DFT results

When an N atom (bonded to 1 Al at 1.83 Å and 3 Ga at 1.96 to 2.06 Å; 2.8 Å from the defect's centre; 1.2 Å into the Al0.25Ga0.75N from the interface at the metal face (0001) of Al0.25Ga0.75N) at a Ga dangling bond (backed by three N) with added F (charge 0; 0.2 Å into the Al0.25Ga0.75N from the interface at the metal face (0001) of Al0.25Ga0.75N) in a stack of SiO2/Al0.25Ga0.75N stack with interfaces on the polar Al0.25Ga0.75N faces is calculated with PBEsol ΔSCF on HSE06 geometries (remark: atoms' shifts narrowly missed their lab check; one small model of the interface), the core-level N 1s binding-energy shift (relative to the mean line inside the Al0.25Ga0.75N without the defect) is 0.43 eV, the initial-state part of the N 1s shift (relative to the mean line inside the Al0.25Ga0.75N without the defect) is 0.45 eV and the final-state (screening) part of the N 1s shift (relative to the mean line inside the Al0.25Ga0.75N without the defect) is -0.02 eV. We ran HSE06-D3(BJ)//r2SCAN+rVV10 with a ωB97M-V cluster correction on the reaction N-H* + Nb(OEt)5 → N-Nb(OEt)4* + EtOH (first ligand exchange) on β-Si3N4(0001) with 6.0 NH2 and 6.0 NH per nm² (1.50 nm² cell) (remark: r2SCAN+rVV10 missed its lab check on barriers) and found that its activation barrier (from the adsorbed state) is 0.95 eV, its transition-state energy (relative to the separated reactants) is -0.46 eV, its reverse barrier (from the adsorbed products) is 0.33 eV and its overall barrier (largest rise from any state to a later one, desorption included) is 1.18 eV.